DFT results

| crystal | symmetry | method | atomic volume [Å³ per atom] |
|---|---|---|---|
| Cd<sub>4</sub>Se<sub>3</sub>Te | Amm2, orthorhombic | PET-OMat-S (machine-learned potential) | 31.5 |